compound & space group & method & density of electronic states g(E) within roughly 0.2 eV on either side of the Fermi level [states/eV per atom] & ⟨v_F⟩ [10⁵ m/s] & orientationally averaged unscreened plasma frequency [eV] & intraband plasma frequency ω_p (E ∥ ab) [eV] & free-carrier plasma energy in the c direction [eV] & directionally averaged resistivity–mean free path product [10⁻¹⁶ Ω m²] \\
\hline
niobium vanadium carbide NbVC2 & #160 & PBEsol & 0.584 & 3.223 & 4.125 & 4.345 & 3.643 & 10.90 \\